Calculated properties

formula, theory, remark, E_a relative to separately adsorbed reactants [eV]
the reaction cyclo[C(C(CH)(CH3))CHCHC(CH3)CHCH]* + O* → cyclo[C(C(CH)(CH3))CHCHC(CH2)CHCH]* + OH* on Ru(10-11), rev-vdW-DF2, this method missed its lab check, 1.11
surface reaction C5H4(C2H5)* + O* → cyclo[C(CHCH3)CHCHCHCH]* + OH* on the (211) facet of Rh, optB88-vdW//rev-vdW-DF2, the same calculation in rev-vdW-DF2 missed its lab check, 1.12
surface step Ta(CH3)* + H* → Ta* + CH4* over Al-terminated Al3Ta(110), optB88-vdW//rev-vdW-DF2, "the same calculation in rev-vdW-DF2 missed its lab check; the saddle is only one stage's, and another may be higher; a lower minimum lies just before the saddle; DFT didn't follow the whole path", 0.55
N2H4* + Cl* → NH2NH* + HCl* on Mo(321), r2SCAN+rVV10//rev-vdW-DF2, "the same calculation in rev-vdW-DF2 missed its lab check; only an estimate, as no saddle converged", 2.21